{"formula": "AlN(10-10) surface with each top-layer Al capped by one NH2 and each top-layer N by one H", "case": "gain peak (mostly the antisymmetric C-H stretch of CH3 bonded to N; the lower in wavenumber of 2 such) in the infrared difference spectrum (after less before, reacting groups only, field normal to the surface, 20 cm-1 line width) of the step N-H* + Hf(NMe2)4 → N-Hf(NMe2)3* + HNMe2, supercell cross-section 0.9 nm²", "xc": "r²SCAN+rVV10", "remark": "not checked against measurements; noisy force constants; the product may have lower forms", "IR intensity increase ΔI per cell, as one line of the same peak height [km/mol]": 110}
{"formula": "amorphous SiO2 with 4.1 OH per nm²", "case": "Mo(CO)6 adsorbed on a full inhibitor layer of trimethoxy(propyl)silane (bound by Si(nPr)(OMe)3 + H* → SiC5H13O2* + CH4O; 2.8 per nm²), 1.45 nm² cell", "xc": "transition-state theory on rev-vdW-DF2//r²SCAN+rVV10", "remark": "not checked against measurements; one patch of a glass that a learned potential made; the slab has a lower form; with estimated vibrations", "log10 k_des (k_des in s⁻¹) for desorption of the intact molecule at 150 °C": 12.3}
{"formula": "SiH3Cl(a) → SiH3(a) + Cl(a) on the Mo(111) facet", "xc": "optB88-vdW//rev-vdW-DF2", "remark": "the same calculation in rev-vdW-DF2 missed its lab check; it probably has a faster way to split", "transition-state energy relative to the adsorbed reactant [eV]": 0.07, "apparent activation barrier, referenced to the gas-phase reactant [eV]": -1.78}
{"formula": "m-zirconia", "case": "point defect Rh_Zr, M_tot = 0 μ_B at q = -1, M_tot = 1 μ_B at q = -2", "xc": "DD-r²SCAN", "remark": "one charge is never the lowest (negative U); such values missed their lab check", "Franck–Condon shift dFC in charge state -1, from the geometry of charge state -2 [eV]": 1.41, "Huang-Rhys parameter for charge state -1, from the relaxed geometry of charge state -2": 29, "ħΩ (charge -1, -1/-2 configuration coordinate) [meV]": 44, "Franck–Condon shift dFC in charge state -2, from the geometry of charge state -1 [eV]": 1.26, "Huang-Rhys parameter for charge state -2, from the relaxed geometry of charge state -1": 30, "ħΩ (charge -2, -1/-2 configuration coordinate) [meV]": 37}